At the DFT (PBEsol) level, Mg12Se2S21 (P3, No. 143) shows a formation energy of -1.0 eV/atom.

At the r2SCAN meta-GGA level, Na2NiBeGa4As3 (P6_3/mmc, No. 194) shows a formation energy of -0.4 eV/atom.

At the r2SCAN meta-GGA level, Hf3Be3C5 (R3m, No. 160) shows a formation energy of -0.4 eV/atom.

According to HSE06+D3, BONH2 (P2_12_12_1, No. 19) has a formation energy of -1.2 eV/atom.

According to r²SCAN+rVV10, KNaSb2Se4 (P1, No. 1) has a formation energy of -0.7 eV/atom.

According to B3LYP, Li2AlBTe4 (I-4, No. 82) has a formation energy of -0.6 eV/atom.

According to r2SCAN meta-GGA, Mg2HgCdS4 (P-42m, No. 111) has a formation energy of -1.1 eV/atom.

According to r2SCAN meta-GGA, CdMn4S5 (I4/m, No. 87) has a formation energy of -1.0 eV/atom.

At the r2SCAN meta-GGA level, TiSnF6 (C2, No. 5) shows a formation energy of -3.2 eV/atom.

At the r²SCAN+U level, Cs5Tl3Ni8Cr12O48 (R3, No. 146) shows a formation energy of -1.7 eV/atom.

According to HSE06 hybrid DFT, Zn2SnSiAs4 (I-4, No. 82) has a formation energy of -0.3 eV/atom.

According to r²SCAN+rVV10, Zr2BeGeTe (Pmmn, No. 59) has a formation energy of -0.9 eV/atom.

At the r2SCAN meta-GGA level, Pt2ThSe4 (P42/mmc) shows a formation energy of -1.1 eV/atom.

At the r2SCAN meta-GGA level, CsGaSb4 (Pnma, No. 62) shows a formation energy of -0.4 eV/atom.

According to DFT (PBEsol), Sc2SeS (R3m, No. 160) has a formation energy of -1.9 eV/atom.

At the r2SCAN meta-GGA level, La2CoIrB2 (P2_1, No. 4) shows a formation energy of -0.6 eV/atom.